Calculated properties

We ran r²SCAN+rVV10 on the (2 0 1) facet of tetragonal Hf2In (space group I4/mcm) and found that its surface formation energy is 1.9 J m-2.
When the (1 1 2) facet of tetragonal ZrGaAl2 (space group I4/mmm) is calculated with DFT (r2SCAN), the surface formation energy is 1.5 J m-2.